Computed values

According to DFT (PBE), Ba₂RuTaO₆ (space group Fm3̄m, no. 225) has a mass density of 7.986 g/cm^3, a nearest-neighbor distance averaged over all atoms of 2.191 Å, a unit cell dimension a of 8.157 Å and a ⟨d⟩ from the Ru site to its 6 NNs of 2.069 Å.